With hybrid DFT (HSE06), we obtain for TaCo2B4 (Immm, no. 71) (remark: without LO-TO splitting) a highest optical phonon frequency at Γ of 837 1/cm.

Calculations on MoPt2 (Immm, no. 71) ((100) in-plane biaxial strain of -0.8%) with DFT (PBEsol) (remark: without LO-TO splitting) yield a highest optical phonon frequency at Γ of 192 1/cm.

Calculations on Cd2SiGePAs3 (P1) with PBE0 yield a theoretical minimum direct energy gap of 1.852 eV.

With r2SCAN+SOC, we obtain for KRhF6 (R-3) a magnetization M of 0.25 μ_B/atom.

Calculations on Pb3S2Br2 (C2/m, no. 12) with AM05 yield an effective mass of electrons of 0.31 m₀.

Calculations on RhNi2Sn (P4/mmm, no. 123) with DFT (PBEsol) yield a C12 of 178.6 GPa, a C13 of 156.0 GPa, a C33 of 258.4 GPa, a C44 of 108.2 GPa, a largest on-site spin moment of 0.195 μ_B and an isotropic Poisson ratio (VRH) of 0.315.

Calculations on Co4AlIn2Ge (Pmmm, no. 47) with DFT (r2SCAN) (remark: without LO-TO splitting) yield a highest optical phonon frequency at Γ of 292 1/cm.

With r2SCAN+D3(BJ), we obtain for Ta2CTe2 (R-3m, no. 166) (cell parameters taken from Ta2CSe2) a ⟨d_NN⟩ of 2.426 Å and an average Te-site bond length (3 nearest neighbors) of 2.754 Å.